DFT results

RPBE//rev-vdW-DF2 predicts that the reaction N2H4* → NH2NH* + H* on Mo(110) precovered with 2.3 acac per nm² (1.75 nm² cell, acac: acetylacetonate) (remark: the layer has a lower arrangement that the search missed; any barrier to entering the layer is left out) has an energy of the transition state relative to the gas-phase reactant of 0.39 eV.
rev-vdW-DF2 predicts that the reaction Ru(CH2CHCHCH2)(PhEt)* → Ru(CH2CHCHCH2)* + PhEt* on Ru(0001) precovered with 10.1 H per nm² (1.59 nm² cell, PhEt: ethylbenzene) (remark: this method missed its lab check on clean surfaces' barriers; the search may have missed a lower arrangement of the layer) has an energy of the transition state relative to the gas-phase reactant of -2.66 eV.
optB88-vdW//rev-vdW-DF2 predicts that the transfer of one hydrogen atom from H2O2* to the surface, leaving OOH*, on Ir(111) initially covered with 1.9 EtCp groups/nm² (1.61 nm² surface supercell) (remark: the same calculation in rev-vdW-DF2 missed its lab check on clean surfaces' barriers; any barrier to entering the layer is left out) has an energy of the transition state relative to the gas-phase reactant of -0.37 eV.
rev-vdW-DF2 predicts that the elementary step RhCl(CO)2* → Rh(CO)2* + Cl* on C2H5-covered Rh(111) with 5.0 preadsorbed C2H5 per nm² (1.01 nm² surface supercell) (remark: this method missed its lab check on clean surfaces' barriers) has an energy of the transition state relative to the gas-phase reactant of -2.20 eV and an energy of the transition state less that on the clean surface, both relative to the gas of 1.14 eV.